Calculated properties

With r²SCAN-L, we obtain for SnGe2Si2 (Imm2) a calculated electronic band gap of 0.2 eV.
With N12, we obtain for SnCd₃STe₃ (Pm, no. 6) (cell parameters taken from SnGe₃STe₃) a calculated electronic band gap of 0.0 eV.
Calculations on Zr₂N (I4₁/amd, no. 141) ((001) biaxial strain, ε = +1.5%) with WC yield a calculated electronic band gap of 0.0 eV.
Calculations on Ca₂Sn₃O₈ (C2/m, no. 12) with hybrid DFT (HSE06) yield a calculated electronic band gap of 4.4 eV.